Calculated properties

rock-salt europium monoxide, (110)-oriented surface, 5.3 Å thick film by r2SCAN (remark: doubtful: it includes the strain energy of another functional's geometry) -> E_surf 1.28 J m-2
zinc-blende gallium bismuthide (F-43m), (110)-oriented surface, 6.7 Å thick film by r2SCAN -> near-Fermi-level density of states (DOS, window half-width ≈ 0.2 eV) 0.121 states/eV per atom
Ge5Si7 (Cm), neutral Si-site vacancy (V_Si) (site 2 of 7), 36-atom supercell by HSE06 (remark: doubtful) -> net spin magnetisation per cell 0.500 μB, largest local magnetic moment (spin contribution) 0.134 μB
InGaNSb (P3m1), (11-20)-oriented surface, 7.7 Å thick film by PBEsol -> IP 4.56 eV
KAlF4 (potassium tetrafluoroaluminate) (I-4m2), (100)-oriented surface, 18.3 Å thick film by r2SCAN+rVV10 -> conduction band minimum below the vacuum level 2.06 eV
InAl4Sb5 (Imm2), (100)-oriented surface, 6.7 Å thick film by vdW-DF-cx (remark: doubtful: it includes the strain energy of another functional's geometry) -> E_surf 0.71 J m-2
MoCoSi (F-43m), Al on the Si site (Al_Si), 25% Al-doped by PBE (remark: doubtful: the average over energy may be far from the value at the Fermi level itself, and can even change the other way) -> near-Fermi-level density of states (DOS, window half-width ≈ 0.4 eV) 0.921 states/eV per atom, spin polarization P close to the Fermi level 16.96 %
PbSnSeTe (R3m) by PBEsol (remark: doubtful: the gap is so narrow that the bands may be crossed or inverted) -> calculated band-gap energy 0.11 eV